[r2SCAN] InGaZnO4 (amorphous, quench rate = 3 K/ps), Ga atom (neighbours O at 1.81, 1.83 and 1.89 Å; H at 1.65 Å; nearest metal Zn at 3.04 Å; 1.65 Å from the defect) at an O vacancy holding one H (charge +1; as H on metal; the missing O was bonded to 2 In and 1 Ga; nearest metals Ga at 1.9 Å, In at 2.0 Å, In at 2.4 Å, Ga at 3.3 Å and Zn at 3.4 Å) (remark: not checked against measurements; a learned potential made the glass; without the cell's charged background, about 0.2 eV higher per unit of positive charge; with the core hole its sign may differ): initial-state Ga 1s binding-energy shift (relative to its element's mean in the defect-free film) = 0.45 eV, initial-state Ga 1s binding-energy shift (relative to the same atom without the defect) = 0.50 eV